DFT results

Calculations on the aqueous [Ca(C₂HO₄)(H₂O)₆]⁺ ion (dodecahedral, singlet, ligand bound by 2 carboxyl O, protonated at carboxyl O; ligand, in any protonation state: oxalate) with ωB97M-V/SMD//B3LYP-D4 with no outer waters yield a lowest Wiberg bond order from Ca to the ligand's carboxyl O of 0.05, a highest Wiberg bond order from Ca to the ligand's carboxyl O of 0.07, a lowest Wiberg bond order from Ca to water of 0.05 and a highest Wiberg bond order from Ca to water of 0.06.